Simulation summary

Formula	Space group	System	Theory	Substitution energy [eV]
Sb4Te3	R-3m	point defect Ga_{Sb} (6-fold site), 1 in 16	DFT-PBEsol	-0.18
Y3CuAl3	P-1	point defect Ga_{Al} (next to 2 Al), 1 in 12	DFT-PBEsol	-0.65
Nb2CSSe	P3m1	Si substituting for C, 1 in 7	rVV10	1.99
kagome-staircase nickel orthovanadate	-	point defect N_{O} (site 2 of 3), 1 in 16	DFT-PBEsol	3.57